First-principles data

1. Hf2N2O [P1]: HSE06 calculated minimum direct band gap 3.27 eV, calculated Eg^SOC 3.07 eV, calculated lowest direct energy gap with spin–orbit effects 3.25 eV
2. AsCa2K2P [P4mm]: HSE06 calculated minimum direct band gap 2.44 eV, calculated Eg^SOC 2.29 eV
3. O2ScSeY [P21/m]: HSE06 calculated minimum direct band gap 3.81 eV, calculated Eg^SOC 3.22 eV
4. Ho3CuSiSe7 [P63]: r2SCAN (remark: 4f levels left out) calculated minimum direct band gap 2.14 eV